Simulation summary

1. monoclinic Ni2Rh2Ir5 (C2/m, no. 12): r²SCAN nearest neighbours (Rh–Rh) 2.60 Å, nearest neighbours (Ni–Ir) 2.61 Å, nearest neighbours (Ir–Ir) 2.65 Å
2. orthorhombic CaYRhGa (Amm2, no. 38): r²SCAN volume 23.3 Å³ per atom
3. triclinic C24H19NO5S (P1, no. 1): r²SCAN+rVV10 elastic constant (C11) 20.1 GPa, elastic constant (C12) 9.9 GPa, elastic constant (C13) 10.2 GPa, elastic constant (C22) 16.5 GPa, elastic constant (C23) 8.9 GPa, elastic constant (C33) 25.2 GPa
4. monoclinic C6H8N2O4 (P21/c, no. 14): r²SCAN+rVV10 electrons per atom (filled shells, C 2p) 2.5, band centre from the valence band top (filled shells, C 2p) -5.16 eV, electrons per atom (filled shells, H 1s) 0.7, band centre from the valence band top (filled shells, H 1s) -5.94 eV, electrons per atom (filled shells, O 2p) 4.7, band centre from the valence band top (filled shells, O 2p) -3.19 eV